DFT results

* GeO$_2$ on (001) germanium, Ge atom (bonded to 3 Ge at 2.42 to 2.44 Å; 0.0 Å from the defect's centre; 1.5 Å into the Ge from the interface) at a Ge dangling bond (backed by three Ge) (charge 0; spin moment 1 μB; 1.5 Å into the Ge from the interface) in a stack: HSE06 (remark: one small model of the interface) ground-state intrinsic atomic orbital charge q$_{IAO}$ of Ge -0.05 e